According to DFT-PBEsol, Ca₃BBiO₃ [P6₃/mmc] has an elastic Debye temperature θ_D of 384.4 K.
At the DFT-PBEsol level, BeZn₄S₅ [R3m] shows an elastic Debye temperature θ_D of 390.5 K.
According to DFT-PBEsol, HfMoCN [Pmn2₁] has an elastic Debye temperature θ_D of 564.0 K.
At the DFT-PBEsol level, CaCu3 [R-3m] shows an elastic Debye temperature θ_D of 298.4 K.
According to DFT-HSE06, MgHgZn₂Te₄ [I4̄2m] has an elastic Debye temperature θ_D of 189.4 K.
At the DFT-r2SCAN level, Ti2TaPb [P4/mmm] shows an elastic Debye temperature θ_D of 299.2 K.
At the DFT-HSE06 level, ScZr4Tl [Cmmm] shows an elastic Debye temperature θ_D of 289.4 K.
At the DFT-r2SCAN level, BaSeO₃ [P2₁/m] shows an elastic Debye temperature θ_D of 294.7 K.
According to DFT (LDA), CaLaSe₂ [P4/mmm] has an elastic Debye temperature θ_D of 298.3 K.
At the DFT-PBEsol level, Rh₂CdIn [P4/mmm] shows an elastic Debye temperature θ_D of 331.0 K.
According to DFT-PBEsol, W₃Fe [R3̄m] has an elastic Debye temperature θ_D of 358.3 K.
According to DFT-PBEsol, NaPtPS₄ [I4/mcm] has an elastic Debye temperature θ_D of 215.6 K.
According to DFT-PBEsol, ordered SrS₀.₈Se₀.₂ [C2/m] has an elastic Debye temperature θ_D of 319.3 K.
According to PET-OMat-S (machine-learned potential), Y₄AsN₃ [Pm3̄m] has an elastic Debye temperature θ_D of 495.4 K.
According to HSE12, VW₃ [P4/mmm] has an elastic Debye temperature θ_D of 379.4 K.
At the DFT-PBEsol level, YTeH [P6̄m2] shows an elastic Debye temperature θ_D of 375.1 K.